Computed values

[r²SCAN] amorphous In-Ga-Zn-O (In:Ga:Zn = 2:1:2), O atom (bonded to 2 In and 1 Zn; 2.81 Å from the defect) at an O vacancy holding one H (charge +1; as H on metal; the missing O was bonded to 1 In, 1 Ga and 1 Zn; nearest metals Ga at 1.8 Å, Zn at 1.9 Å, In at 2.2 Å, In at 3.5 Å and Ga at 3.5 Å) (remark: not checked against measurements; a learned potential made the glass; without the cell's charged background, about 0.2 eV higher per unit of positive charge; with the core hole its sign may differ): initial-state O 1s core-level binding energy shift relative to the O average in the defect-free film = -0.74 eV, O 1s binding energy shift without final-state effects, relative to the same atom in the absence of the defect = 0.15 eV
[r²SCAN] InGaZnO4 with an amorphous structure, O atom (bonded to 3 In and 1 Zn; 3.75 Å from the defect) at interstitial H (charge -1; as H on metal; nearest metals In at 1.8 Å, In at 2.0 Å, Ga at 2.7 Å, Zn at 2.7 Å and Zn at 3.0 Å) (remark: not checked against measurements; a learned potential made the glass; usually not the lowest form at this charge; includes a lasting rearrangement of the glass; without the cell's charged background, about 0.2 eV higher per unit of positive charge; with the core hole its sign may differ): initial-state O 1s core-level binding energy shift relative to the O average in the defect-free film = 0.02 eV, O 1s binding energy shift without final-state effects, relative to the same atom in the absence of the defect = -0.04 eV
[r²SCAN] amorphous In-Ga-Zn-O (In:Ga:Zn = 3:1:1), O atom (bonded to 3 In and 1 Ga; to 3 In without the defect; 3.72 Å from the defect) at an O vacancy (charge +2; the missing O was bonded to 1 In and 2 Ga; nearest metals Ga at 2.0 Å, In at 2.1 Å, Ga at 2.3 Å, Zn at 2.7 Å and In at 3.4 Å) (remark: not checked against measurements; a learned potential made the glass; without the cell's charged background, about 0.2 eV higher per unit of positive charge; with the core hole its sign may differ): initial-state O 1s core-level binding energy shift relative to the O average in the defect-free film = 0.35 eV, O 1s binding energy shift without final-state effects, relative to the same atom in the absence of the defect = 0.28 eV
[r²SCAN] amorphous indium-gallium oxide (1:2 In:Ga), O atom (bonded to 1 In and 3 Ga; 3.11 Å from the defect) at an O vacancy holding one H (charge +1; as H on metal; the missing O was bonded to 1 In and 2 Ga; nearest metals Ga at 1.9 Å, Ga at 2.0 Å, In at 2.3 Å, In at 3.3 Å and Ga at 3.5 Å) (remark: not checked against measurements; a learned potential made the glass; without the cell's charged background, about 0.2 eV higher per unit of positive charge; with the core hole its sign may differ): initial-state O 1s core-level binding energy shift relative to the O average in the defect-free film = 0.24 eV, O 1s binding energy shift without final-state effects, relative to the same atom in the absence of the defect = 0.22 eV